DFT results

According to SevenNet-0 (machine-learned potential), hexagonal Ta4Al23 (P63/mmc, #194) has a Voigt–Reuss–Hill shear modulus of 27.01 GPa, a Young's modulus E in the Hill approximation of 74.05 GPa, a C11 of 133.1 GPa, a C12 of 79.60 GPa, a C13 of 70.46 GPa and a C33 of 151.6 GPa.
According to MACE-MPA-0 (machine-learned potential), Al4BAs4Sb (R3m) has a Voigt–Reuss–Hill shear modulus of 30.70 GPa, a Young's modulus E in the Hill approximation of 81.39 GPa, a C11 of 118.6 GPa, a C12 of 57.46 GPa, a C13 of 50.59 GPa and a C33 of 147.3 GPa.